Calculated properties

ωB97M-V//ωB97X-D3(BJ) run on gas-phase oxidative-addition pathway from PtCl₂(CO) + SiH₂Cl₂ to PtH(SiHCl₂)Cl₂(CO) (remark: this method missed its lab check on transition metals' reaction enthalpies; a species has a lower, rearranged form) finished: molar reaction enthalpy Δ_rH at T = 298 K = -126.9 kJ mol⁻¹, ΔG_rxn (100 °C, 1 bar) = -62.0 kJ mol⁻¹, ΔG_rxn (200 °C, 1 bar) = -44.0 kJ mol⁻¹, ΔG_rxn (300 °C, 1 bar) = -26.0 kJ mol⁻¹, ΔG_rxn (400 °C, 1 bar) = -8.1 kJ mol⁻¹
ωB97M-V//PBE0-D3(BJ) run on gas-phase reaction Ru(Me-amd)2(CO)2 + H2 → RuH(Me-amd)(CO)2 + HMe-amd, Me-amd: N,N'-dimethylacetamidinato (remark: not checked against measurements) finished: ΔH(298 K) of reaction = 50.8 kJ mol⁻¹, reaction free energy at 298 K and 1 bar = 29 kJ mol⁻¹, reaction free energy at 500 K and 1 bar = 11 kJ mol⁻¹, reaction free energy at 700 K and 1 bar = -6 kJ mol⁻¹
ωB97M-V//PBE0-D3(BJ) run on gas-phase reaction SiHCl3 + HF → SiHFCl2 + HCl finished: ΔH(298 K) of reaction = -49.2 kJ mol⁻¹, reaction free energy at 298 K and 1 bar = -52 kJ mol⁻¹, reaction free energy at 500 K and 1 bar = -54 kJ mol⁻¹, reaction free energy at 700 K and 1 bar = -56 kJ mol⁻¹
r²SCAN+rVV10//PBE0-D3(BJ) run on gas-phase reaction Al(Me-amd)(C2H5)2 → Al(Me-amd)(C2H5)(CH2) + CH3, Me-amd: N,N'-dimethylacetamidinate (remark: not checked against measurements) finished: enthalpy change for the reaction at 298 K = 316.8 kJ mol⁻¹
r²SCAN-D4//ωB97X-D3(BJ) run on bimolecular gas-phase exchange RhF₆ + Si₂H₆ → RhHF₅ + SiH₃SiH₂F (remark: not checked against measurements; a species has a lower, rearranged form) finished: molar reaction enthalpy Δ_rH at T = 298 K = -134.3 kJ mol⁻¹
ωB97M-V//PBE0-D3(BJ) run on gas-phase reaction RuO4 → RuO3 + O (remark: not checked against measurements; unsure, as CCSD(T) disagrees) finished: enthalpy change for the reaction at 298 K = 323.3 kJ mol⁻¹
ωB97M-V//PBE0-D3(BJ) run on gas-phase reaction GeMe4 + HF → GeMe3F + CH4 finished: ΔH(298 K) of reaction = -98.3 kJ mol⁻¹, reaction free energy at 298 K and 1 bar = -101 kJ mol⁻¹, reaction free energy at 500 K and 1 bar = -102 kJ mol⁻¹, reaction free energy at 700 K and 1 bar = -102 kJ mol⁻¹
r²SCAN-D4//ωB97X-D3(BJ) run on protolysis reaction TiCl₄(g) + (CH₃)₃CNH₂(g) → Ti((CH₃)₃CNH)Cl₃(g) + HCl(g) (remark: the same calculation in ωB97M-V missed its lab check on transition metals' reaction enthalpies) finished: molar reaction enthalpy Δ_rH at T = 298 K = 41.6 kJ mol⁻¹
rev-vdW-DF2//PBE0-D3(BJ) run on gas-phase reaction Ni(Me-amd)2 → NiH(Me-amd) + CH3NC(CH3)NCH2, Me-amd: N,N'-dimethylacetamidinate (remark: not checked against measurements; a ground state's spin is unsure) finished: enthalpy change for the reaction at 298 K = 308.4 kJ mol⁻¹
RPBE//PBE0-D3(BJ) run on the gas-phase reaction Al(C2H5)2(acac) → Al(C2H5)2 + acac, acac: acetylacetonate (remark: not checked against measurements) finished: enthalpy change for the reaction at 298 K = 489.9 kJ mol⁻¹
PBE0-D3(BJ)//ωB97X-D3(BJ) run on the gas-phase insertion NbBr5 + SiH2 → Nb(SiH2Br)Br4 (remark: the same calculation in ωB97M-V missed its lab check on transition metals' reaction enthalpies; the bond is only partly broken in the product) finished: molar reaction enthalpy Δ_rH at T = 298 K = -249.4 kJ mol⁻¹
ωB97M-V//PBE0-D3(BJ) run on gas-phase reaction CHCCHCCHCHO → CHCCCCHCHO + H (remark: not checked against measurements) finished: enthalpy change for the reaction at 298 K = 341.8 kJ mol⁻¹